LiMnBr3 (R3c) was studied in r2SCAN+U+rVV10, where its maximal altermagnetic spin-splitting energy equals 0.20 eV and its E(lowest non-altermagnetic order) − E(lowest altermagnetic order) equals 7.2 meV per magnetic atom.

Within r2SCAN+rVV10, Zr3Rh2IrBi3 (#44) is found to have a theoretical density of 10.98 g/cm3, an energy relative to competing phases of 0 meV atom⁻¹ and an energy of cohesion of 5.80 eV per atom.

TlLu2CuS4 (#160) was studied in r2SCAN+rVV10, where its G equals 35 GPa and its modulus of elasticity equals 89 GPa.

PtS (#84) was studied in r2SCAN+rVV10, where its theoretical density equals 11.08 g/cm3, its energy relative to competing phases equals 15 meV atom⁻¹ and its energy of cohesion equals 5.10 eV per atom. Experiment gives PtS (P42/mmc) a cohesive energy of 921 kJ/mol, or 4.77 eV per atom (heats of formation). Experiment gives PtS (cooperite, tetragonal, P42/mmc) a density of 10.04 g/cm³.